Computed values

Po$_3$Bi$_2$ (R$\bar{3}$m, no. 166), 2D sheet, 3-layer by r2SCAN+D4 → ionization potential (IP) 4.8 eV
chalcopyrite silver gallium sulfide by r2SCAN meta-GGA → a-axis lattice constant 5.756 angstrom, lattice parameter c 10.39 angstrom; vs observed: a = 5.75, c = 10.29 Å (chalcopyrite, 298 K)
Cu4GaTe5 (R3m) by optB88-vdW (remark: doubtful: it includes the strain energy of another functional's geometry) → enthalpy of formation -0.1 eV atom⁻¹
CaCoNiGe$_2$ (I$\bar{4}$m2, no. 119), Ge$_\text{i}^{×}$ center, 25-atom supercell by r2SCAN meta-GGA → DOS within ~0.4 eV of E$_F$ 0.452 states/eV per atom, electron spin polarization in an energy window around E$_F$ 0.99 %, total spin moment per cell 5.011 Bohr magnetons, maximum spin magnetic moment on a single atom 1.104 Bohr magnetons
Ag2B2S3Se (C2), As substituting for S (site 2 of 2), 1 in 12 by DFT-LDA (remark: doubtful) → total spin moment per cell 0.067 Bohr magnetons, maximum spin magnetic moment on a single atom 0.014 Bohr magnetons
BaGa$_4$O$_7$ (P6$_3$/m, no. 176) by r2SCAN-L → volume 13 Å³ per atom
Hf3Zr2C2N3 (I4mm), (110) surface, 6.8 Å film by DFT (PBEsol) → DOS within ~0.2 eV of E$_F$ 0.234 states/eV per atom
IrBiP (P2$_1$/c, no. 14) by PET-OMat-S (machine-learned potential) (remark: without LO-TO splitting) → maximum zone-center phonon frequency (no LO-TO splitting) 452 1/cm
Sc$_3$Pd$_2$Ni (P4/mmm, no. 123), V$_\text{Ni}^{×}$ center, relative to the pure elements, supercell of 24 atoms by r2SCAN meta-GGA → ΔE$_f$ 1.4 eV
NbVMo$_3$ (Cmcm, no. 63) by r2SCAN meta-GGA → DOS within ~0.2 eV of E$_F$ 0.535 states/eV per atom
Ti$_{13}$Co$_2$ (P$\bar{1}$, no. 2), V$_\text{Ti}^{×}$ center (site 2 of 7), 30-atom supercell by r2SCAN meta-GGA → average outward relaxation of the first-neighbor shell around the defect -0.274 angstrom, maximum host-atom displacement Δr$_{max}$ 1.710 angstrom
Cd2ZnSeTe2 (I-4m2) by optB88-vdW → volume 32 Å³ per atom
KSrSb (P6$_3$/mmc, no. 194), (10$\bar{1}$0) face, 10.0 Å thick by HSE06 hybrid DFT (remark: doubtful: it includes the strain energy of another functional's geometry) → specific surface energy 0.9 J/m²
Sn4CdHgSe2Te4 (C2) by HSE03 (remark: doubtful: it relaxed to a cell whose proportions differ from the given one's by over 8%) → volume 31 Å³ per atom
Ba2ScPd4Sn3 (P-4m2), neutral Sn vacancy (4-fold site), 30-atom cell by HSEsol → DOS within ~0.4 eV of E$_F$ 0.506 states/eV per atom
quadruple perovskite CaCu3Mn4O12 (Im-3), neutral Cu vacancy, 40-atom cell by PBEsol+DMFT → largest local d moment surviving at long times in the paramagnet 2.875 Bohr magnetons, largest instantaneous d-electron local moment 3.094 Bohr magnetons